Simulation summary

Ba3SrZn2 in P4/mmm; DFT-r2SCAN; ρλ product along the least favorable axis: 51.0 ×10⁻¹⁶ Ω m²; degree of spin polarization of the current: 6 %
RuRhPt in Imm2; DFT-r2SCAN; density of states at the Fermi level with spin-orbit coupling: 1.05 per eV per atom; cohesive energy per atom with spin-orbit coupling (SOC): 5.51 eV/atom
Al2 Ga4 Zn1 in P21/m; DFT-r2SCAN; electronic density of states at the Fermi level N(EF): 0.35 per eV per atom
As1 Bi1 Sr3 in P21/c; r2SCAN shifted to the HSE06 gap + spin-orbit coupling; n(589 nm) at 11° from c: 3.08; refractive index nb at 589 nm: 3.37; n(589 nm) at 21° from the a axis: 3.60
Ba2 Fe2 N3 Na1 in C2/c; DFT-r2SCAN; Fe–N nearest-neighbor distance: 1.86 angstrom; Na–N nearest-neighbor distance: 2.41 angstrom; Ba–N nearest-neighbor distance: 2.68 angstrom
Fr2SeO3 in P-3m1; r2SCAN+rVV10; electron effective mass m*: 2.50 m₀
Cl9 Cs3 Cu1 Pb2 in P-3m1; r2SCAN+rVV10; E_f: -1.70 eV/atom
Ce2 Ir7 in R-3m; DFT-r2SCAN; mean Ce Bader volume: 18.0 Å^3; mean Ir Bader volume: 17.6 Å^3